Calculated properties

isolated neutral F–Hf atom pair, lowest electronic state found, relative to the separated-atom limit by scalar-relativistic MP2 (remark: not checked against measurements) -> pair interaction energy at an interatomic distance of 0.2 Å 10146.6 eV, pair interaction energy at an interatomic distance of 0.25 Å 6204.3 eV, pair interaction energy at an interatomic distance of 0.3 Å 4014.8 eV, pair interaction energy at an interatomic distance of 0.35 Å 2665.4 eV, pair interaction energy at an interatomic distance of 0.4 Å 1826.4 eV, pair interaction energy at an interatomic distance of 0.45 Å 1292.0 eV
isolated neutral Na–Ar atom pair, lowest electronic state found, relative to the separated-atom limit by scalar-relativistic MP2 (remark: not checked against measurements) -> pair interaction energy at an interatomic distance of 0.125 Å 10074.0 eV, pair interaction energy at an interatomic distance of 0.15 Å 7401.2 eV, pair interaction energy at an interatomic distance of 0.2 Å 4320.8 eV, pair interaction energy at an interatomic distance of 0.25 Å 2714.8 eV, pair interaction energy at an interatomic distance of 0.3 Å 1820.5 eV, pair interaction energy at an interatomic distance of 0.35 Å 1293.2 eV
an isolated pair of neutral Ru and Au atoms, lowest electronic state found, relative to the separate atoms by scalar-relativistic MP2 (remark: not checked against measurements) -> pair interaction energy at an interatomic distance of 0.4 Å 7866.4 eV, pair interaction energy at an interatomic distance of 1 Å 262.5 eV, pair interaction energy at an interatomic distance of 1.1 Å 163.3 eV, pair interaction energy at an interatomic distance of 1.2 Å 103.2 eV, pair interaction energy at an interatomic distance of 1.3 Å 65.77 eV, pair interaction energy at an interatomic distance of 1.4 Å 41.55 eV
an isolated pair of neutral Si and Rb atoms, lowest electronic state found, relative to the separate atoms by scalar-relativistic LDA (remark: not checked against measurements) -> pair interaction energy at an interatomic distance of 1.1 Å 75.02 eV, pair interaction energy at an interatomic distance of 1.2 Å 50.77 eV, pair interaction energy at an interatomic distance of 1.3 Å 34.19 eV, pair interaction energy at an interatomic distance of 1.4 Å 23.02 eV, pair interaction energy at an interatomic distance of 1.5 Å 15.53 eV, pair interaction energy at an interatomic distance of 1.6 Å 10.50 eV
isolated neutral Te–Re atom pair, lowest electronic state found, relative to the separated-atom limit by scalar-relativistic PBE0 (remark: not checked against measurements) -> pair interaction energy at an interatomic distance of 0.9 Å 481.6 eV, pair interaction energy at an interatomic distance of 1 Å 307.0 eV
isolated neutral P–Hf atom pair, lowest electronic state found, relative to the separated-atom limit by scalar-relativistic ωB97M-V (remark: not checked against measurements; lacks spin-orbit coupling, which matters here) -> pair interaction energy at an interatomic distance of 1.5 Å 11.48 eV, pair interaction energy at an interatomic distance of 1.6 Å 5.990 eV, pair interaction energy at an interatomic distance of 1.8 Å -0.495 eV, pair interaction energy at an interatomic distance of 2 Å -3.082 eV
isolated neutral Ni–Pt atom pair, lowest electronic state found, relative to the separated-atom limit by scalar-relativistic Hartree-Fock (remark: not checked against measurements; lacks spin-orbit coupling, which matters here) -> pair interaction energy at an interatomic distance of 1.6 Å 11.48 eV, pair interaction energy at an interatomic distance of 1.8 Å 4.372 eV, pair interaction energy at an interatomic distance of 2 Å 1.354 eV
an isolated pair of neutral O and Pt atoms, lowest electronic state found, relative to the separate atoms by scalar-relativistic Hartree-Fock (remark: not checked against measurements; lacks spin-orbit coupling, which matters here) -> pair interaction energy at an interatomic distance of 0.8 Å 160.5 eV, pair interaction energy at an interatomic distance of 0.9 Å 93.94 eV, pair interaction energy at an interatomic distance of 1 Å 55.36 eV, pair interaction energy at an interatomic distance of 1.1 Å 31.92 eV, pair interaction energy at an interatomic distance of 1.2 Å 17.53 eV, pair interaction energy at an interatomic distance of 1.3 Å 8.915 eV
isolated neutral Mg–Y atom pair, lowest electronic state found, relative to the separated-atom limit by scalar-relativistic Hartree-Fock (remark: not checked against measurements) -> pair interaction energy at an interatomic distance of 1.1 Å 71.43 eV, pair interaction energy at an interatomic distance of 1.2 Å 50.44 eV, pair interaction energy at an interatomic distance of 1.3 Å 35.50 eV, pair interaction energy at an interatomic distance of 1.4 Å 25.25 eV, pair interaction energy at an interatomic distance of 1.5 Å 18.28 eV, pair interaction energy at an interatomic distance of 1.6 Å 13.36 eV
isolated neutral B–P atom pair, lowest electronic state found, relative to the separated-atom limit by scalar-relativistic LDA (remark: not checked against measurements) -> pair interaction energy at an interatomic distance of 0.07 Å 9747.4 eV, pair interaction energy at an interatomic distance of 0.1 Å 5792.5 eV, pair interaction energy at an interatomic distance of 0.125 Å 4073.0 eV, pair interaction energy at an interatomic distance of 0.15 Å 3012.5 eV, pair interaction energy at an interatomic distance of 0.2 Å 1832.2 eV, pair interaction energy at an interatomic distance of 0.25 Å 1212.2 eV
an isolated pair of neutral Mg and Hf atoms, lowest electronic state found, relative to the separate atoms by scalar-relativistic PBE0 (remark: not checked against measurements; lacks spin-orbit coupling, which matters here) -> pair interaction energy at an interatomic distance of 1.5 Å 16.10 eV, pair interaction energy at an interatomic distance of 1.6 Å 11.59 eV, pair interaction energy at an interatomic distance of 1.8 Å 6.378 eV, pair interaction energy at an interatomic distance of 2 Å 3.375 eV, pair interaction energy at an interatomic distance of 2.2 Å 1.582 eV, pair interaction energy at an interatomic distance of 2.4 Å 0.530 eV
an isolated pair of neutral Li and Ni atoms, lowest electronic state found, relative to the separate atoms by scalar-relativistic r²SCAN (remark: not checked against measurements) -> pair interaction energy at an interatomic distance of 1.3 Å 2.809 eV, pair interaction energy at an interatomic distance of 1.4 Å 1.589 eV, pair interaction energy at an interatomic distance of 1.5 Å 0.511 eV, pair interaction energy at an interatomic distance of 1.6 Å -0.263 eV, pair interaction energy at an interatomic distance of 1.8 Å -1.207 eV
isolated neutral Ar–Y atom pair, lowest electronic state found, relative to the separated-atom limit by scalar-relativistic Hartree-Fock (remark: not checked against measurements) -> pair interaction energy at an interatomic distance of 1.2 Å 69.56 eV, pair interaction energy at an interatomic distance of 1.3 Å 49.43 eV, pair interaction energy at an interatomic distance of 1.4 Å 35.34 eV, pair interaction energy at an interatomic distance of 1.5 Å 25.41 eV, pair interaction energy at an interatomic distance of 1.6 Å 18.27 eV, pair interaction energy at an interatomic distance of 1.8 Å 9.361 eV
isolated neutral Mg–In atom pair, lowest electronic state found, relative to the separated-atom limit by scalar-relativistic CCSD(T) (remark: not checked against measurements) -> pair interaction energy at an interatomic distance of 0.5 Å 1127.2 eV, pair interaction energy at an interatomic distance of 0.6 Å 645.8 eV, pair interaction energy at an interatomic distance of 0.7 Å 397.6 eV, pair interaction energy at an interatomic distance of 0.8 Å 257.6 eV, pair interaction energy at an interatomic distance of 0.9 Å 164.7 eV, pair interaction energy at an interatomic distance of 1 Å 103.9 eV
isolated neutral Fe–Te atom pair, lowest electronic state found, relative to the separated-atom limit by scalar-relativistic CCSD(T) (remark: not checked against measurements) -> pair interaction energy at an interatomic distance of 0.7 Å 647.9 eV, pair interaction energy at an interatomic distance of 0.8 Å 400.6 eV, pair interaction energy at an interatomic distance of 0.9 Å 255.2 eV, pair interaction energy at an interatomic distance of 1 Å 163.9 eV, pair interaction energy at an interatomic distance of 1.3 Å 43.38 eV, pair interaction energy at an interatomic distance of 1.4 Å 28.05 eV
isolated neutral P–Sb atom pair, lowest electronic state found, relative to the separated-atom limit by scalar-relativistic MP2 (remark: not checked against measurements) -> pair interaction energy at an interatomic distance of 0.25 Å 8128.8 eV, pair interaction energy at an interatomic distance of 0.3 Å 5427.4 eV, pair interaction energy at an interatomic distance of 0.35 Å 3748.5 eV, pair interaction energy at an interatomic distance of 0.45 Å 1906.1 eV, pair interaction energy at an interatomic distance of 0.5 Å 1417.4 eV, pair interaction energy at an interatomic distance of 0.6 Å 839.3 eV